Computed values

amorphous oxide of In and Zn in the atomic ratio 1:1, H atom (of a hydroxyl; nearest O at 0.991 and 1.66 Å; its O has Zn at 1.98 Å (which has 3 O), In at 2.30 Å (6 O), Zn at 2.40 Å (5 O)) at interstitial H (charge -1; as a hydroxyl; nearest metals Zn at 2.3 Å, In at 2.5 Å, Zn at 2.5 Å, Zn at 2.7 Å and In at 3.0 Å); LAK on r2SCAN geometries (remark: such values missed their lab check, which had only other elements; a learned potential made the glass; it may ionize in a larger cell; metals trap two of the electrons, and in HSE06 such forms are almost never as stable as charge +1; includes a lasting rearrangement of the glass); quadrupole coupling C_Q of ²H: 0.208 MHz; field-gradient asymmetry η: 0.13